Ruddlesden-Popper strontium orthostannate [I4/mmm] (4 GPa) was studied in PBE, where its stiffness matrix element C33 equals 252.3 GPa, its stiffness matrix element C44 equals 60.90 GPa, its VRH Poisson's ratio equals 0.275, its polycrystalline P-wave velocity equals 6.205 km s⁻¹, its S-wave velocity of the polycrystalline material equals 3.459 km s⁻¹ and its Debye temperature ΘD from the average sound velocity equals 466.3 K.
BaSnZr2O6 [Pmm2] was studied in MACE-MPA-0 (machine-learned potential), where its lowest optical phonon frequency at Γ (imaginary shown as negative) equals 25.18 cm^-1.